Calculated properties

Task: estimate the r²SCAN result for Br-doped SnO2 (P42/mnm, 1.04% of O sites substituted, 5.7×10²⁰ cm⁻³) (periodic array of neutral dopants, at the undoped r2SCAN lattice, a competing form, site symmetry m) (remark: not checked against measurements).
Answer: energy relative to the favored configuration with site symmetry mm2 -0.02 eV, mean Br nearest-neighbour bond length 2.463 Å, shortest bond length around Br 2.415 Å, d_max(Br–NN) 2.487 Å and displacement of the Br atom from its ideal lattice site 0.40 Å

Task: estimate the r²SCAN result for V_O defect in amorphous In-Sb oxide, In/Sb = 5/1 (remark: a learned potential made the glass; not checked against measurements; the RPA puts such levels lower in energy; some of its traps are shallow in r2SCAN, and may ionise in a larger cell; leaves out sites that trap nothing; at some sites another trap is over 1 eV lower).
Answer: spread (1σ) of the +2/0 defect transition level over sites 0.33 eV, σ of ε(+2/0) over sites, after any downhill hop at each charge 0.32 eV and standard deviation over sites of the +2/0 transition level, both charges at one site 0.22 eV

Task: estimate the ωB97M-V//ωB97X-D3(BJ) result for gas-phase abstraction from Ga(C2H5)3 by CF3 to form Ga(CH3CH)(C2H5)2 and CHF3.
Answer: Eckart tunnelling factor κ at 100 °C for the highest TS 2.8, Eckart tunnelling factor κ at 200 °C for the highest TS 1.9, Eckart tunnelling factor κ at 300 °C for the highest TS 1.6 and Eckart tunnelling factor κ at 400 °C for the highest TS 1.4

Task: estimate the B2GP-PLYP-D3(BJ)//ωB97X-D3(BJ) result for the gas-phase dissociation TeCl(NEt2) → TeCl + NEt2 (remark: not checked against measurements).
Answer: ΔE_diss(0 K) 2.01 eV

Q: What does RPBE-D3//r2SCAN+rVV10 give for OH adsorbed on the bare a-Al2O3 surface (a = amorphous) (coverage 0.90 per nm², intact) (remark: not checked against measurements; one small patch, and a learned potential made the glass; a bond of the surface opens)?
A: The Ead (negative values indicate attraction to the surface) is -1.98 eV.

Task: estimate the r2SCAN-D4/SMD//B3LYP-D4 result for H3PO4-assisted hydrolysis of the Ge-H bond in GeH(SiH3)2-H, a SiGe cluster model, in water (3 further explicit waters, etchant at 1 mol/L, direct path with no adduct) (remark: this method missed its lab check; ωB97M-V's barriers for Ge and SiGe are far above those from measured etch rates).
Answer: maximum Gibbs energy rise from the reactants or any minimum to a later transition state at 25 °C 139.3 kJ/mol and log10(k_Eyring/s⁻¹) per bond at 25 °C with 1 mol/L etchant -11.6

Q: What does RPBE on rescaled r2SCAN geometries give for a carbon interstitial defect in Ta2N in P-31m (C takes a site of N and pushes that atom out, under 1 bar each of CH4 and H2, if no compound forms) (remark: not checked against measurements; the lowest interstitial has a host atom off its site, which may take a high barrier to reach; in the undisturbed crystal it would dissolve less, bind to vacancies more strongly and perhaps move faster; beyond the dilute limit, so only a formal value)?
A: The log₁₀ ceq (dissolved C atoms per host atom, T = 400 °C) is -1.0 and the log₁₀ ceq (dissolved C atoms per host atom, T = 800 °C) is 1.6.

Task: estimate the ωB97M-V/C-PCM//B3LYP-D4 result for aqueous Zr-O scission with the HF/H3O⁺ pair as the etchant (Zr(OH)3-OZr(OH)3 cluster for ZrO2) (3 further explicit waters, etchant at 1 mol/L, its parts already together, a path on which the metal first binds the new group) (remark: this method missed its lab check; includes the metal's uptake of water; the metal may hold too few waters; forms with a further bridge, which can be much lower, were left out).
Answer: ΔG of the product complex vs. separated reactants (25 °C) -219.6 kJ/mol